First-principles data

Formula  Space group  Functional  Remark  Ratio of bulk to shear moduli (K/G)  Compressional wave velocity [km s⁻¹]  Shear wave velocity [km s⁻¹]  Average sound speed v_avg [km s⁻¹]  Debye temperature (Θ_D) [K]  κ_ph,min [W/m·K]
V5AlC2  Immm  DFT-r2SCAN  metallic, and in good metals electrons carry most of the heat  2.11  8.11  4.37  4.87  644  1.8